| Compound | Space group | System | Functional | Remark | Result | observed |
|---|---|---|---|---|---|---|
| Fe2Cs4O5 | C2/c | - | HSE06 | not the ground state | calculated maximum bandgap in the neighbourhood of the Fermi energy 2.852 eV; calculated energy of the lowest unoccupied state relative to the highest occupied state 2.852 eV; largest local magnetic moment (spin contribution) 3.862 Bohr magnetons | - |
| ZnCu2SiSe4 | Pmn21 | Ge_Zn, sublattice concentration 1/4 | DD-RSH-CAM | - | calculated maximum bandgap in the neighbourhood of the Fermi energy 1.939 eV; calculated energy of the lowest unoccupied state relative to the highest occupied state 1.939 eV | undoped ZnCu2SiSe4 (wurtz-stannite, Pmn21): band gap 2.2 eV (indirect, E parallel to c, extrapolated to 0 K) |
| ordered Cd0.5Hg0.25Zn0.25Te | R3m | Li_Hg, sublattice concentration 1/4 | optB88-vdW | - | calculated maximum bandgap in the neighbourhood of the Fermi energy 0.434 eV; calculated energy of the lowest unoccupied state relative to the highest occupied state 0.000 eV | - |
| Na2ThF6 | P-31m | - | HSE06 | - | calculated maximum bandgap in the neighbourhood of the Fermi energy 9.052 eV; calculated energy of the lowest unoccupied state relative to the highest occupied state 9.052 eV | - |
| TiMg2O4 | Pbam | vanadium-on-Ti substitution, sublattice concentration 1/4 | HSE06 | doubtful | calculated maximum bandgap in the neighbourhood of the Fermi energy 3.063 eV | - |
| Al5InAs6 | R3 | - | TPSSh | - | calculated maximum bandgap in the neighbourhood of the Fermi energy 2.250 eV; calculated energy of the lowest unoccupied state relative to the highest occupied state 2.250 eV | - |
| SnCdP2 chalcopyrite | - | W_Sn, sublattice concentration 1/8 | PBEsol | doubtful: the moment doesn't fit the electron count, so bands are partly filled on this k-mesh | calculated maximum bandgap in the neighbourhood of the Fermi energy 0.338 eV; calculated energy of the lowest unoccupied state relative to the highest occupied state 0.000 eV | undoped SnCdP2 (chalcopyrite, I-42d): band gap 1.17 eV |
| SnSrS2 | Pmc21 | - | r2SCAN0 | - | calculated maximum bandgap in the neighbourhood of the Fermi energy 1.120 eV; calculated energy of the lowest unoccupied state relative to the highest occupied state 1.120 eV | - |